First-principles data

r²SCAN+rVV10 gives rutile-structured TiO2 with Ti-site co-substitution of 1 In and 1 Sb per 8-f.u. supercell (most stable ordering identified (Cm), optimized at zero stress, undistorted rutile axes labeled so that a ≤ b) (remark: not checked against measurements; the cell is polar, so this may be a frozen ferroelectric's response; undoped rutile TiO2 comes out much too soft; includes local shifts around the defects) an ionic polarization from formal charges of 12.3 μC/cm².